Simulation summary

At the r2SCAN+rVV10+SOC level, AgCuIn2Se2S2 (P1, #1) shows a theoretical band gap of 0.31 eV.
According to HSE06 hybrid DFT, AlAgCu4 (F-43m) has a theoretical band gap of 0.00 eV.
At the SCAN0 level, CsAuZrF6 (C2) shows a theoretical band gap of 4.55 eV.
At the HSE06+D3(BJ) level, Nb3S2 (I4/mmm, #139) shows a theoretical band gap of 0.00 eV.
Measurements on RuS2 (laurite, Pa-3) at ambient pressure find a band gap of 1.4 eV (approximate value). At the r2SCAN meta-GGA level, laurite (ruthenium disulphide) (P = 9 GPa) shows a theoretical band gap of 0.88 eV.
Experiment gives Sc2Se3 (Fddd) a band gap of 2.13 eV. At the evGW0@r2SCAN level, scandium sesquiselenide (C2/c, #15) shows a theoretical band gap of 2.05 eV.
According to r2SCAN+D3(BJ), TiTeHI (R3m, #160) has a theoretical band gap of 1.03 eV.
At the GFN1-xTB (tight binding) level, Ag2PbBr4 (C2/m) shows a theoretical band gap of 2.53 eV.
In the lab, Ni3Al (Cu3Au type, Pm-3m) shows a band gap of 0 eV (a metal, no gap). At the r2SCAN meta-GGA level, trinickel aluminide (Fm-3m, #225) shows a theoretical band gap of 0.00 eV.
At the PBE0 level, PbCd5Te5S (R3, #146) shows a theoretical band gap of 1.42 eV.
At the HSE06 hybrid DFT level, Pd4CuIn (P3m1, #156) shows a theoretical band gap of 0.00 eV.
At the HSEsol level, Ag2Tl (Cm, #8) (cell parameters taken from Ag2Al) shows a theoretical band gap of 0.00 eV.
At the rev-vdW-DF2 level, 3R-tantalum(IV) sulfide (R3m, #160) (ε_biax = +1% in the (0001) plane) shows a theoretical band gap of 0.00 eV.
At the HSE06 hybrid DFT level, Si4GePt3 (R3) shows a theoretical band gap of 0.00 eV.
At the DFT-LDA level, CaSnTe2 (P4/mmm, #123) shows a theoretical band gap of 0.17 eV.
According to r2SCAN+rVV10, CdHg4SSe4 (I-4m2, #119) has a theoretical band gap of 0.00 eV.
As measured, In0.5Al0.5N (alloy, wurtzite, P63mc) has an optical gap of 2.56 eV (film, sputtered on sapphire, degenerate n-type 10^20-10^21 cm-3, Burstein-Moss shifted). At the r2SCAN+D3(BJ)+SOC level, ordered In0.5Al0.5N (Pmn21, #31) shows a theoretical band gap of 1.52 eV.
According to HSE06 hybrid DFT, SrPt3Tl2 (P6/mmm) has a theoretical band gap of 0.00 eV.
At the r2SCAN+D3(BJ) level, BaCu2O2 (I41/amd) (+3% shear strain between [100] and [001]) shows a theoretical band gap of 1.58 eV.
At the HSE06 hybrid DFT level, TaW7 (P4/mmm) shows a theoretical band gap of 0.00 eV.
According to r2SCAN+SOC, Ti3Mo5 (Amm2, #38) has a theoretical band gap of 0.00 eV.
At the DD-PBE0 level, ordered Mg0.25Cd0.75S (P-43m, #215) (ε_biax = -0.8% in the (001) plane) shows a theoretical band gap of 2.97 eV.
At the DFT (PBEsol) level, Ba2Cu3AgO4 (C2/m) (+2% uniaxial strain along [010], other dimensions held) shows a theoretical band gap of 1.41 eV.
According to HSE06 hybrid DFT, Ca2Co2CSi (C2/m, #12) has a theoretical band gap of 0.00 eV.